[RPBE on rescaled rev-vdW-DF2 geometries] outward diffusion of Cl at the Si-terminated C49-TiSi2(021) surface, axes a < c < b, 1.2 Cl atoms/nm², from its most stable site up to 2.37 Å deep to that on the surface (remark: not checked against measurements; the real surface would probably be partly covered by its own adatoms; metastable, as a structure with a displaced host atom lies over 1 eV lower; the saddle leads to a state with a displaced host atom; not the effective barrier, as the route passes a lower minimum that would trap the atom): transition-state energy relative to the initial state, excluding zero-point energy = -0.01 eV
[r²SCAN molecular dynamics] amorphous HfO2 with 6.7 OH per nm², then with OH replaced by Cl at 1.7 per nm², recoil ejection of Hf from the surface, Hf launched straight out along the surface normal, 6×Hf-O + 1×Hf-Cl bonds, 3.57 Å under the highest atom, A = 1.19 nm², T = 0 K (remark: not checked against measurements; a learned potential made the glass): outward E_kin of HfCl(OH)3 after escape (estimate for 21.13 eV recoil) = 6.44 eV, outward E_kin of HfCl(OH)3 after escape (estimate for 35.14 eV recoil) = 14.72 eV
[r²SCAN ΔSCF on r²SCAN+rVV10 geometries] clean (10-10)-oriented AlN surface, Ti atom (in Cl3Ti; bonded to 3 Cl, and to 2 N of the surface) of the adsorbed product of the step TiCl4 → TiCl3* + Cl*, adsorbed at an areal density of 1.08/nm² (remark: not checked against measurements; the product may have lower forms; less sure for a transition metal in a compound): initial-state part of BE(Ti 2p3/2) − BE(2p3/2 of Ti bonded to 4 Cl in TiCl4 gas) = -1.54 eV
[rev-vdW-DF2] parallel bilayer CdBr2, AbC AbC → AbC BcA sliding, bottom-up stacking notation, uppercase anions (remark: not checked against measurements): lattice constant set equal to that of the freestanding monolayer = 3.980 angstrom